oxygen vacancy near the a-SiO2/a-InGaZnO4 interface, 6.4 Å deep in a-InGaZnO4 from interface 1, bonded to 1 Ga, 1 In and 1 Zn, for EF at the valence band edge of a-InGaZnO4 and O2 molecules as the reservoir; DFT (r2SCAN) (remark: one site in one model; a nearby site is lower; a lower state of another sort isn't counted; a lower structure may be missing; not checked against measurements); formation energy, charge state +2 0.48 eV
CHCHCHC on Mo(110); r²SCAN+rVV10//rev-vdW-DF2 (remark: the same calculation in rev-vdW-DF2 missed its lab check); energy of formation from CH4(g) and H2(g) 2.95 eV